formula; space group; method; shear modulus of elasticity [GPa]; modulus of elasticity [GPa]; Poisson's ratio ν; ρ [g cm⁻³]; incompressibility K [GPa]; universal anisotropy factor AU
monoclinic LaMoO4F; No. 12; r2SCAN; 16.5; 45.5; 0.38; 4.05; 62.7; 5.1